DFT results

Mg1 Pb3 Se5 Sn1 (R3m) was studied in r²SCAN, where its density ρ equals 7.063 g/cc, its nearest-neighbor distance averaged over all atoms equals 2.976 angstrom, its lattice parameter along the a axis equals 4.239 angstrom, its c lattice constant equals 52.55 angstrom and its mean Se-site bond distance (CN = 6) equals 3.013 angstrom.